Crystal  Space group  Case  Functional  Remark  Result
monoclinic hafnium oxide  -  vanadium replacing Hf, net spin 1 μB at charge 0 and 2 μB at charge -1  DD-r2SCAN  such values missed their lab check  vertical photoluminescence energy for electron capture at charge 0 2.68 eV; vertical optical ionization energy, electron to the conduction band, initial charge state -1 5.02 eV
germanium (Ge)  -  substitutional Mn impurity, net spin 3 μB at charge 0 and 4 μB at charge -1  DD-r2SCAN  may be a broken-symmetry spin state; depends on the cell's size; such values missed their lab check  vertical photoluminescence energy for electron capture at charge 0 0.44 eV; vertical optical ionization energy, electron to the conduction band, initial charge state -1 0.52 eV; classical (Franck-Condon) emission energy for radiative hole capture at charge -1 0.19 eV; E_opt (vertical), hole photoionization to the valence band from charge 0 0.26 eV
β-Si3N4  P63/m  Mn on Si's site, net spin 3 μB at charge 0 and 4 μB at charge -1  hybrid DFT (HSE06)  such energies were too low in their lab check  vertical photoluminescence energy for electron capture at charge 0 3.41 eV; vertical optical ionization energy, electron to the conduction band, initial charge state -1 5.05 eV; classical (Franck-Condon) emission energy for radiative hole capture at charge -1 0.72 eV; E_opt (vertical), hole photoionization to the valence band from charge 0 2.35 eV
α-quartz silica  P3221, no. 154  H in an interstitial position neighboring Hf replacing Si, net spin 1 μB at charge 0 and 0 μB at charge -1, in a metastable form at charge 0  hybrid DFT (HSE06)  one charge is never the lowest (negative U); such energies were too low in their lab check  vertical photoluminescence energy for electron capture at charge 0 0.70 eV; vertical optical ionization energy, electron to the conduction band, initial charge state -1 5.96 eV; classical (Franck-Condon) emission energy for radiative hole capture at charge -1 1.86 eV; E_opt (vertical), hole photoionization to the valence band from charge 0 7.12 eV
monoclinic gallium oxide  -  Ga-site vacancy, on the Ga site with 4 O neighbours at a mean 1.84 Å, net spin 1 μB at charge -2 and 0 μB at charge -3, in a metastable form at charge -3  HISS  one charge is never the lowest (negative U); an unsure charge correction; the host also self-traps holes; such values missed their lab check  classical (Franck-Condon) emission energy for radiative hole capture at charge -3 1.65 eV; E_opt (vertical), hole photoionization to the valence band from charge -2 4.48 eV
4H-SiC  P63mc  interstitial Si, net spin 1 μB at charge +3 and 0 μB at charge +2  HISS  one charge is never the lowest (negative U); such values missed their lab check  vertical photoluminescence energy for electron capture at charge +3 2.09 eV; vertical optical ionization energy, electron to the conduction band, initial charge state +2 2.90 eV; classical (Franck-Condon) emission energy for radiative hole capture at charge +2 0.78 eV; E_opt (vertical), hole photoionization to the valence band from charge +3 1.59 eV
HfZrO4  Pc  Co on Hf's site, net spin 2 μB at charge +1 and 3 μB at charge 0, in a metastable form at charge 0  hybrid DFT (HSE06)  the same atoms are lower as another defect; such energies were too low in their lab check  vertical photoluminescence energy for electron capture at charge +1 3.38 eV
silicon (Si)  -  Nb in an interstitial position, net spin 3 μB at charge +2 and 2 μB at charge +1  DFT (r2SCAN)  such energies were too low in their lab check  vertical photoluminescence energy for electron capture at charge +2 0.71 eV; E_opt (vertical), hole photoionization to the valence band from charge +2 0.07 eV